First-principles data

At the r²SCAN ΔSCF on r²SCAN+rVV10 geometries level, a C atom (in C3H9Si; bonded to 3 H and Si; one of 3 alike) of reacted SiMe3F (split into C3H9Si (on O) and F (on Zr)) on clean monoclinic ZrO2(-111) surface (adsorbate coverage of 0.75 per nm²) (remark: not checked against measurements; other products may be lower) shows a core-level C 1s binding-energy shift (relative to C bonded to 3 H and Si in gaseous SiMe3F) of -0.94 eV, an initial-state part of the C 1s shift (relative to C bonded to 3 H and Si in gaseous SiMe3F) of 0.40 eV and a final-state (screening) part of the C 1s shift (relative to C bonded to 3 H and Si in gaseous SiMe3F) of -1.34 eV.

At the PBEsol on HSE06 geometries level, an Ag-on-In substitution in cubic In2O3 (charge +1, spin 1/2, on the In site with 6 O at a mean 2.18 Å, about Ci symmetry, nucleus: In with 6 O at 2.12 to 2.26 Å, 3.37 Å from the atom with the most spin, mean of 2 alike) shows a net spin within the atom's Voronoi cell of -0.001 electrons.